Computed values

trigonal ZrMgSb2 (space group P-3m1, No. 164), Ag_Mg, site fraction 1/9 by v2-sregTM => near-Fermi-level density of states (DOS, window half-width ≈ 0.4 eV) 0.335 states/eV per atom
VNbO4 (space group Cmm2) by HSE06 (remark: doubtful: it includes the strain energy of another functional's geometry) => heat of formation -2.7 eV per atom
(100)-oriented tetragonal CuMgCa surface (space group P4/nmm, No. 129), d_slab = 16.9 Å by PBEsol => specific surface energy 0.8 J m⁻²
(11-20)-oriented rhombohedral Al5NiCo2Ru2 surface (space group R-3m, No. 166), d_slab = 6.1 Å by r2SCAN => specific surface energy 2.4 J m⁻²
monoclinic PbLi2GeS3Se (space group Cm, No. 8) by LDA => electron effective mass m* 0.36 m₀
BaIrNiAs2 (space group I-4m2), neutral Ni vacancy, 25-atom cell, from the pure elements by MACE-MPA-0 (machine-learned potential) => energy of formation 0.7 eV
In6AlGa3P10 (space group C2) by GW (G0W0 from PBE) => theoretical energy band gap 1.6 eV
orthorhombic In2CrSe4 (space group Imma, No. 74) by PET-OMat-S (machine-learned potential) => V/N 26 Å³/atom
IrNiCu4 (space group P4/mmm) by SevenNet-l3i5 (machine-learned potential) => V/N 12 Å³/atom
monoclinic Al5CuMoLa (space group C2, No. 5) by WC => near-Fermi-level density of states (DOS, window half-width ≈ 0.4 eV) 0.512 states/eV per atom
rhombohedral W5Ta2 (space group R-3m, No. 166), Mo_W (next to 4 Ta and 4 W), site fraction 1/20 by HSE06 => near-Fermi-level density of states (DOS, window half-width ≈ 0.4 eV) 0.334 states/eV per atom
orthorhombic CuYCaTe3 (space group Cmcm, No. 63), Ba_Y, site fraction 1/6 by rev-vdW-DF2 => theoretical widest gap in the density of states around EF 0.560 eV, theoretical electronic gap between occupied and empty levels 0.000 eV
(100)-oriented tetragonal PtCo2W surface (space group I-4m2, No. 119), d_slab = 7.3 Å by LDA => near-Fermi-level density of states (DOS, window half-width ≈ 0.2 eV) 1.369 states/eV per atom, spin polarization ratio near the Fermi energy -33.61 %, maximum local spin moment 1.453 μB
monoclinic Al4ZnNi2Ti (space group C2/m, No. 12), W_Ti, site fraction 1/4 by PBEsol => near-Fermi-level density of states (DOS, window half-width ≈ 0.4 eV) 0.347 states/eV per atom
tetragonal CuPt4Co3 (space group P4/mmm, No. 123) by r2SCAN => lattice parameter a 2.695 Å, lattice constant c 14.73 Å, density 15.84 g cm⁻³, average nearest-neighbor distance 2.635 Å, shortest interatomic contact 2.616 Å
tetragonal Mo4NbTa3 (space group P4/mmm, No. 123), Ti_Ta (site 3 of 3), site fraction 1/12 by HSE06 => near-Fermi-level density of states (DOS, window half-width ≈ 0.4 eV) 0.680 states/eV per atom